GaN, B migration by the interstitial mechanism, wurtzite, charge +1
functional: RPA+ on HSE06's orbitals
remark: this method missed its lab check
activation energy for migration in the (0 0 1) plane: 1.44 eV

wurtzite beryllia, interstitial gallium ($\mathrm{Ga_{i}}$) diffusion, charge state +3
functional: r2SCAN
(0 0 1) in-plane migration barrier: 2.15 eV
E$_{m}$ (3D, upper bound): 2.59 eV

zinc-blende gallium(III) arsenide, interstitial silver ($\mathrm{Ag_{i}}$) diffusion, charge state +1
functional: RPA+ on r²SCAN's orbitals
3D migration barrier: 0.31 eV

BAs, Zn migration by the interstitial mechanism, zinc-blende, charge 0
functional: RPA+ on HSE06's orbitals
remark: In r2SCAN a form with the displaced host atom further from the guest, or the host further rearranged, lies up to 0.3 eV below the lowest compact form; this method missed its lab check
3D migration barrier: 0.75 eV

β-gallium(III) oxide, interstitial arsenic ($\mathrm{As_{i}}$) diffusion, charge state +5
functional: HSE06
remark: r2SCAN's barrier changed by +0.31 eV from the smaller supercell to the larger, so it may not be converged in the cell's size; In r2SCAN a form with the displaced host atom further from the guest, or the host further rearranged, lies up to 0.4 eV below the lowest compact form; r2SCAN's value in the smaller cell, where this and the later corrections are taken, differs from the larger cell's by 0.31 eV; this method missed its lab check
migration energy along the [0 0 1] direction: 1.38 eV

3C-silicon carbide, $\mathrm{V_{Si}}$-mediated $\mathrm{Bi_{Si}}$ diffusion, charge state 0, unpaired electrons: 1
functional: r2SCAN
remark: The lowest form's or the saddle's largest moves, in the smaller cell and then in HSE06, add up to over 0.8 Å, so HSE06's value is less sure
3D migration barrier: 5.24 eV
maximum saddle-point energy of jumps in which the solute moves: 4.19 eV

β-silicon nitride, interstitial iron ($\mathrm{Fe_{i}}$) diffusion, charge state 0, unpaired electrons: 2
functional: RPA+ on HSE06's orbitals
remark: this method missed its lab check
migration energy along the [0 0 1] direction: 0.47 eV

bixbyite indium(III) oxide, interstitial antimony ($\mathrm{Sb_{i}}$) diffusion, charge state +3
functional: HSE06
remark: In r2SCAN a form with the displaced host atom further from the guest, or the host further rearranged, lies up to 0.4 eV below the lowest compact form
3D migration barrier: 1.27 eV

LiI, Li migration by the vacancy mechanism, rock-salt, charge -1
functional: CCSD(T) embedded in RPA+
E$_{mig}$ for a single NN jump of 4.26 Å: 0.27 eV

RbLiThS3 (Cmcm), Li migration by the vacancy mechanism, charge: 1, path: the easiest
functional: r²SCAN+rVV10 on a learned potential's paths
activation energy for migration: 1.44 eV

rutile stannic oxide, $\mathrm{V_{Sn}}$-mediated $\mathrm{La_{Sn}}$ diffusion, charge state -5
functional: r2SCAN
remark: The guest and the vacancy have formal charges of one sign, so they may repel, and be kept together only by the definition
migration energy along [0 0 1]: 3.54 eV
maximum saddle-point energy of jumps in which the solute moves: 1.18 eV
E$_{m}$ (3D, upper bound): 4.11 eV

cesium erbium sulfide (CsErS$_{2}$) (P6$_{3}$/mmc), interstitial sulfur ($\mathrm{S_{i}}$) diffusion, path: the easiest
functional: HSE06 on a learned potential's paths
activation energy for migration: 0.45 eV